DFT results

At the transition-state theory on HSE06-D3(BJ)//r2SCAN+rVV10 level, the reaction [C4H9S]* + Ru(EtCp)2 → EtCp* + [C4H9S]Ru(EtCp) (Ru(EtCp)2 = bis(ethylcyclopentadienyl)ruthenium) at a full inhibitor layer of butanethiol (bound by BuSH + OH* → C4H9S* + H2O; 5.6 per nm²) on native copper oxide modeled as Cu2O(100) with 5.6 bridging OH nm⁻² (at a gas pressure of 10 Pa, in a 1.43 nm² simulation cell) (remark: not checked against measurements; a surface atom is drawn up, over an unknown barrier; an inhibitor lifts off the surface, over an unknown barrier; crowded by its periodic images; from a constrained structure, not a true saddle; the final products' energy is unknown; with estimated vibrations) shows a log10(net TOF / s⁻¹) at 150 °C, without competing reactions of -75.5, a log10(net TOF / s⁻¹) at 250 °C, without competing reactions of -61.2 and a log10(net TOF / s⁻¹) at 350 °C, without competing reactions of -51.4.

At the transition-state theory on optB88-vdW//r2SCAN+rVV10 level, the reaction N-H* + Mo(MeCp)(CO)2(NO) → N-Mo(CO)2(NO)* + MeCpH (Mo(MeCp)(CO)2(NO) = dicarbonyl(methylcyclopentadienyl)(nitrosyl)molybdenum) at a full inhibitor layer of acetylacetone (enol) (bound by Hacac + NH2* → C5H7O2* + NH3; 3.4 per nm²), less one molecule per cell, on a-Si3N4 with 4.3 NH2/nm² and 4.3 NH/nm² (at a gas pressure of 10 Pa, in a 1.16 nm² simulation cell) (remark: not checked against measurements; an unconfirmed saddle; its edge-sharing tetrahedra may be unusually reactive; one patch of a glass that a learned potential made; the separated products may be too high; the slab has a lower form; with estimated vibrations) shows a log10(net TOF / s⁻¹) at 150 °C, without competing reactions of -19.5, a log10(net TOF / s⁻¹) at 250 °C, without competing reactions of -16.2 and a log10(net TOF / s⁻¹) at 350 °C, without competing reactions of -14.0.

According to transition-state theory on HSE06-D3(BJ)//r2SCAN+rVV10, the reaction Si2H6 → SiH2(SiH3)* + H* (opening one of the surface's Si-O bonds) on dehydrated a-SiO2 (1.4 free OH nm⁻², strained and exposed Si) (at a gas pressure of 10 Pa, in a 1.45 nm² simulation cell) (remark: r2SCAN+rVV10 missed its lab check on sticking probabilities; a lower, reacted state exists; one patch of a glass that a learned potential made; the product can fall back, so it assumes a further step that takes 1 s; the slab has a lower form) has a log10(net TOF / s⁻¹) at 150 °C, without competing reactions of 1.1, a log10(net TOF / s⁻¹) at 250 °C, without competing reactions of 0.8, a log10(net TOF / s⁻¹) at 350 °C, without competing reactions of 0.5 and a log10(net TOF / s⁻¹) at 450 °C, without competing reactions of -0.7.

At the transition-state theory on rev-vdW-DF2//r2SCAN+rVV10 level, the reaction Hf(NMe2)4 → C8H23HfN4* + H* (by C-H scission; Hf(NMe2)4 = tetrakis(dimethylamido)hafnium) at a full inhibitor layer of CF3COOH (bound by CF3COOH → C2O2F3* + ½ H2; 6.1 per nm²), less one molecule per cell, on bare copper(111) (at a gas pressure of 10 Pa, in a 1.48 nm² simulation cell) (remark: not checked against measurements; assumes that the H is carried off; with estimated vibrations) shows a log10(net TOF / s⁻¹) at 150 °C, without competing reactions of -3.1, a log10(net TOF / s⁻¹) at 250 °C, without competing reactions of -3.5 and a log10(net TOF / s⁻¹) at 350 °C, without competing reactions of -3.8.

At the transition-state theory on optB88-vdW//r2SCAN+rVV10 level, the reaction Si2Cl6 → Si2Cl5* + Cl* on bare tungsten(110) (at a gas pressure of 10 Pa, in a 1.13 nm² simulation cell) (remark: r2SCAN+rVV10 missed its lab check on sticking probabilities; a lower, reacted state exists; with estimated vibrations) shows a log10(net TOF / s⁻¹) at 150 °C, without competing reactions of 3.9, a log10(net TOF / s⁻¹) at 250 °C, without competing reactions of 3.2, a log10(net TOF / s⁻¹) at 350 °C, without competing reactions of 2.6 and a log10(net TOF / s⁻¹) at 450 °C, without competing reactions of 2.2.

At the transition-state theory on r2SCAN+rVV10 level, the reaction [C6H6N]* + MoCl5 → Cl* + [C6H6N]MoCl4 at a full inhibitor layer of aniline (bound by aniline + OH* → C6H6N* + H2O; 4.2 per nm²), less one molecule per cell, on amorphous HfO2 with 6.7 OH/nm² (at a gas pressure of 10 Pa, in a 1.19 nm² simulation cell) (remark: not checked against measurements; in the adsorbed product the ligand only bridges to the surface; one patch of a glass that a learned potential made; with estimated vibrations) shows a log10(net TOF / s⁻¹) at 250 °C, without competing reactions of 3.7, a log10(net TOF / s⁻¹) at 400 °C, without competing reactions of 4.0 and a log10(net TOF / s⁻¹) at 550 °C, without competing reactions of 3.4.

According to transition-state theory on HSE06-D3(BJ)//r2SCAN+rVV10, the reaction [C6H5N]H* + HfCl4 → [C6H5N]HfCl3* + HCl at a full inhibitor layer of aniline (bound by aniline + OH* → C6H6N* + H2O; 4.5 per nm²), less one molecule per cell, on amorphous Al2O3 with 7.2 OH/nm² (at a gas pressure of 10 Pa, in a 1.11 nm² simulation cell) (remark: not checked against measurements; one patch of a glass that a learned potential made; the slab has a lower form; with estimated vibrations) has a log10(net TOF / s⁻¹) at 150 °C, without competing reactions of -8.0, a log10(net TOF / s⁻¹) at 250 °C, without competing reactions of -4.0 and a log10(net TOF / s⁻¹) at 350 °C, without competing reactions of -1.4.

According to transition-state theory on r2SCAN+rVV10, the reaction [C2H3O2]* + Hf(OtBu)4 → OtBu* + [C2H3O2]Hf(OtBu)3* (Hf(OtBu)4 = tetrakis(tert-butoxo)hafnium) at a full inhibitor layer of acetic acid (bound by AcOH → C2H3O2* + ½ H2; 7.6 per nm²) on bare ruthenium(0001) (at a gas pressure of 10 Pa, in a 1.57 nm² simulation cell) (remark: not checked against measurements; a surface atom is drawn up, over an unknown barrier; from a constrained structure, not a true saddle; the final products' energy is unknown; with estimated vibrations) has a log10(net TOF / s⁻¹) at 150 °C, without competing reactions of -78.5, a log10(net TOF / s⁻¹) at 250 °C, without competing reactions of -64.5 and a log10(net TOF / s⁻¹) at 350 °C, without competing reactions of -55.0.